Simulation summary

Within PBEsol, C substituting for N in InBNSb (R3m) (1 in 7) is found to have an energy of substitution of 1.3 eV.
Within LDA, the Sb_Ge defect in GeSi3 (Amm2, No. 38) (biaxial ε_∥ = +0.75% on (11-20), doping level 1/8) (remark: doubtful: it includes the strain energy of another functional's geometry) is found to have an energy of substitution of 0.9 eV.
Within WC, the Bi_Cd defect (next to 4 Br and 2 S) in CdSbS2Br (C2/m, No. 12) (1/6 substitution) (remark: doubtful: it includes the strain energy of another functional's geometry) is found to have an energy of substitution of 1.4 eV.
The Ta_W defect in ZrWMo2Si4 (Pmm2, No. 25) (1/4 substitution) was studied in SevenNet-0 (machine-learned potential), where its energy of substitution equals -0.7 eV.
Se substituting for Te in MgCdTe2 (P-4m2) (1 in 16) was studied in LDA (remark: doubtful: it includes the strain energy of another functional's geometry), where its energy of substitution equals -0.4 eV.
The In_Ge defect in Ni2Ge (dinickel germanide) (P63/mmc, No. 194) (1/12 substitution) was studied in SevenNet-0 (machine-learned potential), where its energy of substitution equals 0.6 eV.
Within MACE-MPA-0 (machine-learned potential), Ge substituting for Ga in AlGa3Sb4 (P-43m) (1 in 12) is found to have an energy of substitution of 0.8 eV.
Within r2SCAN, the Sr_La defect in LaHg2 (P6/mmm, No. 191) (biaxial ε_∥ = -3% on (0001), doping level 1/12) is found to have an energy of substitution of 0.0 eV.
The Si_Al defect in LaYAl2O6 (R32, No. 155) (1/8 substitution) was studied in r²SCAN+rVV10, where its energy of substitution equals 3.9 eV.
Within PBE+D3(BJ), the Bi_Mo defect in MoVS4 (P-6m2, No. 187) (1/4 substitution) is found to have an energy of substitution of 6.2 eV.
The Sn_Sc defect in ScAl5N6 (R3, No. 146) (1/4 substitution) was studied in LDA, where its energy of substitution equals 5.5 eV.
The Si_Ge defect (site 1 of 3) in PdPtGe (P1, No. 1) (1/9 substitution) was studied in PBEsol, where its energy of substitution equals -0.7 eV.
N substituting for O in alpha-LiGaO2 (R-3m) (1 in 14) was studied in PBEsol, where its energy of substitution equals 5.2 eV.
Nb substituting for Ti in rutile TiO2 (P42/mnm) (1 in 8) was studied in PBE, where its energy of substitution equals 1.2 eV.
The As_S defect in tetragonal platinum monosulfide (biaxial ε_∥ = -1% on (001), doping level 1/16) was studied in PBE (remark: doubtful: it includes the strain energy of another functional's geometry), where its energy of substitution equals 1.2 eV.
The Sn_Ga defect in In3GaP4 (Amm2, No. 38) (biaxial ε_∥ = -0.75% on (001), doping level 1/4) was studied in LDA (remark: doubtful: it includes the strain energy of another functional's geometry), where its energy of substitution equals 1.3 eV.